DFT results

Formula	Functional	Breaking Rh-C bond distance at the TS [Å]	Magnitude of the imaginary frequency at the transition state in the rigid-slab approximation [1/cm]	net charge on the adsorbate at the saddle point (Bader partitioning) [e]	ZPE correction to Ea,fwd [eV]
on Rh(100), the step Rh(cyclo-CCHCHCHCH)(CO)₂(a) → Rh(CO)₂(a) + cyclo-CCHCHCHCH(a)	rev-vdW-DF2	2.92	57	-0.59	-0.02